First-principles data

Calculations on IrAuS4 (P2/m, no. 10) (under biaxial strain of +1.5% in the (001) plane) with GGA-PBEsol yield an electron effective mass of 0.41 m_e.
Calculations on Rb2AgTlF6 (C2/m, no. 12) (under uniaxial strain of +1% in the [100] direction) with GGA-PBEsol yield an electron effective mass of 0.51 m_e.
With GGA-PBEsol, we obtain for Al4CO4 (Cmc21) (+2.25% shear strain between [010] and [100]) an electron effective mass of 0.38 m_e.
Calculations on wurtz-stannite Cu2CdSiSe4 with vdW-DF yield an electron effective mass of 0.10 m_e.
Calculations on Ag2CdBr2I2 (P1) with GFN1-xTB (tight binding) yield an electron effective mass of 0.53 m_e.
Calculations on Cs2TeCl4Br2 (I4/mmm, no. 139) with vdW-DF3-opt1 yield an electron effective mass of 0.47 m_e.
Calculations on Mg2PbGeO4 (Cm) with LDA yield an electron effective mass of 1.44 m_e.
With rev-vdW-DF2, we obtain for CaPbF6 (R-3) an electron effective mass of 0.63 m_e.